Computed values

1. ordered Mg0.75Zn0.25Te (space group P-43m), (100) slab: the study of adsorption in HSE06+D4 (starting from r2SCAN+rVV10's structures) O adsorption energy (HSE06+D4) 0.83 eV, S adsorption energy (HSE06+D4) 0.14 eV, HSE06-D4 adsorption energy of O relative to that of S 0.692 eV
2. CuGa3Ta2 (space group P6_3/mmc): r2SCAN net spin moment 0.00 μ_B/atom
3. Ba3MgO8Pb2 (space group Pm): r2SCAN r2SCAN electronic dielectric constant 4.32
4. GeHfMn (space group P-62m): r2SCAN density 10.23 g/cm^3, energy above the convex hull of competing phases -129 meV atom⁻¹, cohesive energy 5.12 eV atom⁻¹, density of states at the Fermi level 0.39 per eV per atom
5. HfN (space group P6_3/mmc): the RPA on formation and cohesion (on r2SCAN's orbitals) RPA-calculated E_form -1.80 eV atom⁻¹, atomisation energy per atom within the random phase approximation (RPA) 7.36 eV atom⁻¹ [expt.: HfN (B1, Fm-3m): formation enthalpy -1.91 eV/atom (298 K); HfN (cubic, Fm-3m): cohesive energy 7.57 eV per atom (atomization energy from thermochemical data at 298 K)]
6. Co8FeHf3 (space group R-3m): r2SCAN cell volume per atom 13.2 Å³ per atom
7. Li2MgSi (space group P-43m): r2SCAN bulk modulus B_0 47 GPa
8. ordered GeSe0.875S0.125 (space group P-1): DD-r2SCANH with spin-orbit coupling calculated band-gap energy 1.42 eV